Simulation summary

α-Li3N, (0001) biaxial strain, ε = -2% by r2SCAN meta-GGA -> strain normal to the (0001) plane 0.177 %
Sc5CuSe6S2 (R3m, no. 160), (0001) biaxial strain, ε = +1% by HSE06 hybrid DFT -> strain normal to the (0001) plane -0.871 %
LaZnGeI (R-3m, no. 166), (0001) biaxial strain, ε = +3.6% by HSE06+D3 -> strain normal to the (0001) plane -2.115 %
Ni7Ge (P-6m2, no. 187), (0001) biaxial strain, ε = +3.6% by DFT (PBEsol) -> strain normal to the (0001) plane -2.794 %
PbTaNbV2O11 (R3m), -1% biaxial strain in the (0001) plane by r2SCAN meta-GGA -> strain normal to the (0001) plane 0.935 %
Zn4Hg3Se3Te4 (R3m, no. 160), (0001) biaxial strain, ε = +2% by r2SCAN meta-GGA -> strain normal to the (0001) plane -1.388 %
Zr4NbCN4 (R3m, no. 160), (0001) biaxial strain, ε = +2.4% by r2SCAN meta-GGA -> strain normal to the (0001) plane -1.688 %
SrCu (R-3m, no. 166), (0001) biaxial strain, ε = +1.5% by r2SCAN meta-GGA -> strain normal to the (0001) plane -0.899 %
Hf5Se9Te (P3m1, no. 156), (0001) biaxial strain, ε = -1% by r2SCAN+D3(BJ) -> strain normal to the (0001) plane 0.437 %
Sc3O (P6322, no. 182), (0001) biaxial strain, ε = +1% by r2SCAN meta-GGA -> strain normal to the (0001) plane -0.508 %
Tl4MnSnF12 (R-3m, no. 166), (0001) biaxial strain, ε = -0.5% by r2SCAN meta-GGA -> strain normal to the (0001) plane 0.615 %
LaCuGe (P-6m2, no. 187), (0001) biaxial strain, ε = -0.75% by r2SCAN meta-GGA -> strain normal to the (0001) plane 0.454 %
V7Cr6 (R-3m, no. 166), (0001) biaxial strain, ε = +1.5% by r2SCAN meta-GGA -> strain normal to the (0001) plane -1.667 %
Pb2CdSn2S5 (R-3m, no. 166), (0001) biaxial strain, ε = -0.5% by HSE06 hybrid DFT -> strain normal to the (0001) plane 0.508 %
Sn3Pt2Se10 (P-3m1), -1% biaxial strain in the (0001) plane by r2SCAN+D3(BJ) -> strain normal to the (0001) plane 1.317 %
NiCo6Ge (P-6m2, no. 187), (0001) biaxial strain, ε = -1.5% by DFT (PBEsol) -> strain normal to the (0001) plane 1.024 %
Ta2NbN3 (P-6, no. 174), (0001) biaxial strain, ε = +1.5% by r2SCAN meta-GGA -> strain normal to the (0001) plane -0.709 %
Sb4Te3 (R-3m, no. 166), (0001) biaxial strain, ε = -2.25% by r2SCAN+D3(BJ) -> strain normal to the (0001) plane 3.208 %
TiV2CrC4 (R3m, no. 160), (0001) biaxial strain, ε = +1.5% by r2SCAN meta-GGA -> strain normal to the (0001) plane -0.945 %
Ca2Ni6SnC (R-3m), +1.2% biaxial strain in the (0001) plane by r2SCAN meta-GGA -> strain normal to the (0001) plane -1.182 %
Nb2V3Fe (R-3m, no. 166), (0001) biaxial strain, ε = -0.8% by r2SCAN meta-GGA -> strain normal to the (0001) plane 0.876 %
In3Al2N2As3 (R3m), -1.2% biaxial strain in the (0001) plane by r2SCAN meta-GGA -> strain normal to the (0001) plane 0.714 %
NaBaLaBr6 (P3, no. 143), (0001) biaxial strain, ε = +1% by HSE06 hybrid DFT -> strain normal to the (0001) plane -1.115 %
YGeTaO6 (P312, no. 149), (0001) biaxial strain, ε = -3% by r2SCAN meta-GGA -> strain normal to the (0001) plane 3.347 %
HfMnC (P-62m, no. 189), (0001) biaxial strain, ε = -2.4% by r2SCAN meta-GGA -> strain normal to the (0001) plane 1.377 %
KAgCl3 (R-3c), +0.8% biaxial strain in the (0001) plane by r2SCAN meta-GGA -> strain normal to the (0001) plane -0.987 %
ZrTiSe2H2Br2 (R3m, no. 160), (0001) biaxial strain, ε = -0.75% by HSE06+D3 -> strain normal to the (0001) plane 0.253 %
AlAsSiS (P3m1, no. 156), (0001) biaxial strain, ε = -1% by HSE06+D3 -> strain normal to the (0001) plane 0.566 %
InSc2Al4N7 (R3m, no. 160), (0001) biaxial strain, ε = -1% by r2SCAN meta-GGA -> strain normal to the (0001) plane 0.472 %
Mo4SeTe7 (P3m1, no. 156), (0001) biaxial strain, ε = -3.6% by r2SCAN+rVV10 -> strain normal to the (0001) plane 1.924 %
NaLiSc2S4 (P3m1), -1.5% biaxial strain in the (0001) plane by HSE06 hybrid DFT -> strain normal to the (0001) plane 0.683 %
TaWIr6 (P-6m2, no. 187), (0001) biaxial strain, ε = -1% by r2SCAN meta-GGA -> strain normal to the (0001) plane 0.634 %